DFT results

When Pt2Pd5 [C2/m] is calculated with DFT (r2SCAN), the DOS near EF (about ±0.4 eV) is 1.603 states/eV per atom.
We ran r2SCAN+D3(BJ)-ATM on La2Ir4CuGa3 [No. 115] and found that its DOS near EF (about ±0.4 eV) is 0.426 states/eV per atom.